Computed values

Calculations on LiB2O3F (R3) (element: F) with r2SCAN, harmonic yield an RMS displacement of F along one axis at 298 K (r2SCAN) of 0.175 Å.